Simulation summary

PBEsol run on Ru(0001)-(2×2)-O (hcp hollow, 1/4 ML), band of the antisymmetric C-H stretch of CH3 bonded to In (4 modes per cell) at the reacting site after the step InMe3 → InMe2* + Me*, lateral cell size 1.0 nm² (remark: such values missed their lab check in r2SCAN+rVV10; another conformer than in r2SCAN+rVV10; the product may have lower forms) finished: harmonic freq. (intensity-weighted avg.) = 3067 1/cm
r²SCAN+rVV10 run on amorphous HfO₂ with a surface OH density of 6.7 nm⁻², band of the bend of OH bonded to two Hf (the 3rd highest in wavenumber of 3 such; one mode per cell) at the reacting site before the step O-H* + SiMe3(NMe2) → O-SiMe3* + HNMe2, lateral cell size 1.2 nm² (remark: such values missed their lab check in r2SCAN+rVV10; one small patch, and a learned potential made the glass) finished: harm. freq. = 721 1/cm, harmonic frequency of the deuterated isotopologue (D replacing H) = 526 1/cm